Computed values

Formula	Space group	Case	Theory	Remark	Result
La2ZnPdO6	P21/c	Zr on La's site	HSE06 hybrid DFT	further charges may be stable	E(+1/0) - E_VBM 2.16 eV; E_CBM - E(+1/0) 0.78 eV
MgZnSe2	P3m1	Se vacancy, site 1a at 0 0 0.62	HSE06 hybrid DFT	-	E(+2/0) - E_VBM 1.91 eV; E_CBM - E(+2/0) 0.86 eV
h-boron nitride	-	H–H complex (H_i–H_i)	HSE06 hybrid DFT	H_i–H_i(+2) is lower with its parts further apart	M_tot (q = +2) 0 μB
Ba3SiI2	Fddd	(010) surface, ending in Ba over BaSiI2, from the bulk band edges	HSE06 hybrid DFT	-	EA 2.11 eV
ZrGeTe4	Cmc21	N on Te's site, site 4a at 0 0.22 0.42, in the growth that favours it most	r2SCAN+rVV10 with HSE06 band edges	-	formation energy at the VBM for charge state 0 2.09 eV; formation energy at the VBM for charge state -1 2.11 eV; formation energy at the VBM for charge state -3 4.29 eV
AgHg2BS4	Pmn21	(010) surface, ending in 2 S over 2 Hg, from the bulk band edges	HSE06 hybrid DFT	-	EA 4.74 eV
half-Heusler BiPdYb	-	-	r2SCAN+rVV10	-	Pd–Bi nearest-neighbor distance 2.88 Å; Yb–Pd nearest-neighbor distance 2.88 Å
β-indium monoselenide	-	O dopant on a Se site (OSe), at the allowed chemical potentials that minimize its formation energy	r2SCAN+rVV10 with HSE06 band edges	-	formation energy at the VBM for charge state 0 0.86 eV; formation energy at the VBM for charge state -1 2.69 eV
GeNb2O6	#9	F dopant on an O site (FO), site 4a: 0.06 0.08 0.29	r2SCAN with HSE06 band edges	further charges may be stable	number of singly occupied orbitals in the +1 charge state 0.00; number of singly occupied orbitals in the 0 charge state 1
stannite SnBeCu2S4	-	Cu antisite on the Be site (CuBe), at the allowed chemical potentials that minimize its formation energy	r2SCAN with HSE06 band edges	-	defect formation energy with EF halfway between the VBM and CBM 0.00 eV
(100) SnInBa2 surface	#11	Sn termination above Ba, from the bulk band edges	HSE06 hybrid DFT	-	EA 2.80 eV
samarium iodate (Sm(IO3)3)	#14	S dopant on an O site (SO), Wyckoff position 4e at (0.36, 0.66, 0.05), chemical potentials fixed by the host's decomposition products	r2SCAN with HSE06 band edges	further charges may be stable	formation energy at the VBM for charge state +4 1.60 eV; formation energy at the VBM for charge state +3 2.48 eV; formation energy at the VBM for charge state +2 4.00 eV; formation energy at the VBM for charge state +1 5.78 eV; formation energy at the VBM for charge state 0 8.09 eV